Computed values

TaSn2 (001) surface (Fddd, No. 70), top layer Sn, then Ta / DFT-r2SCAN / work function Φ: 4.4 eV
ScHf2Fe3 (001) surface (P4/mmm, No. 123), top layer Fe, then Hf / DFT-r2SCAN / work function Φ: 3.9 eV
Zr2Ga3 (111) surface (Fdd2, No. 43), top layer ZrGa, then Zr / DFT-r2SCAN / work function Φ: 4.1 eV
Ca2Cu5Al5 (001) surface (Pmmm, No. 47), top layer Cu, then 2 Al / DFT-r2SCAN / work function Φ: 4.4 eV
HfRh4Zn3 (100) surface (P4/mmm, No. 123), top layer Rh2Zn2, then HfRh2Zn / DFT-r2SCAN / work function Φ: 4.6 eV
BaMn3O6 (100) surface (C2/m, No. 12), top layer Ba0.5MnO (out of BaMnO), then 2 O, BaMnO and 2 O / DFT-r2SCAN / work function Φ: 3.6 eV
Sr7Nb6O21 (R-3), (01-12) surface, ending in SrO over Sr, 2 O (out of 3 O) and SrO2 / DFT-r2SCAN / work function Φ: 1.9 eV
CaY4Bi5 (Immm), (011) surface, ending in half a plane of Ca over Bi / r²SCAN+rVV10 / work function Φ: 4.0 eV
full-Heusler Ru2MnSn (111) surface, top layer Mn, then Ru / DFT-r2SCAN / work function Φ: 4.2 eV
Ba5InGa2 (101) surface (I4/mcm, No. 140), top layer Ba, then In / DFT-r2SCAN / work function Φ: 2.4 eV
HfCo3B2 (0001) surface (P6/mmm, No. 191), top layer HfB2, then 3 Co / DFT-r2SCAN / work function Φ: 4.1 eV
La6BiO12 (21-34) surface (R-3, No. 148), top layer 2 O, then LaO / DFT-r2SCAN / work function Φ: 4.9 eV
YbPo (Fm-3m), (111) surface, ending in half a plane of Po over Yb / r²SCAN+rVV10 / work function Φ: 4.3 eV
CuV6O15 (011) surface (P-1, No. 2), top layer 2 O, then Cu / DFT-r2SCAN / work function Φ: 5.8 eV
Mn3RhSe6 (0001) surface (R3, No. 146), top layer Mn, then 3 Se and Mn / DFT-r2SCAN / work function Φ: 5.7 eV
LaAl2Ge2 (10-10) surface (P-3m1, No. 164), top layer AlGe, then AlGe / DFT-r2SCAN / work function Φ: 4.6 eV
Ti3As (110) surface (P4_2/n, No. 86), top layer Ti, then Ti, TiAs, As, Ti and 2 Ti / DFT-r2SCAN / work function Φ: 3.3 eV
LaAuSb2 (P4/nmm), (101) surface, ending in Sb over AuSb / r²SCAN+rVV10 / work function Φ: 4.3 eV
La2Pd4InGa3 (001) surface (P-4m2, No. 115), top layer a half-occupied layer of Pd, then InGa / DFT-r2SCAN / work function Φ: 4.2 eV
Ni5Pt2 (C2/m), (31-1) surface, ending in Ni5Pt2 over Ni5Pt2 / DFT-r2SCAN / work function Φ: 5.0 eV
Sr6FeIr2O12 (110) surface (C2/m, No. 12), top layer a half-occupied layer of O, then Sr, O and FeO / DFT-r2SCAN / work function Φ: 3.4 eV
Ba3Ag4Au2 (C2/m), (001) surface, ending in Ag over Ba / DFT-r2SCAN / work function Φ: 2.8 eV
copper(II) aluminate spinel (110) surface, top layer CuAlO2, then O / DFT-r2SCAN / work function Φ: 5.1 eV
Hf5Al3N (10-11) surface (P6_3/mcm, No. 193), top layer HfAl, then HfAl and HfAl / DFT-r2SCAN / work function Φ: 3.8 eV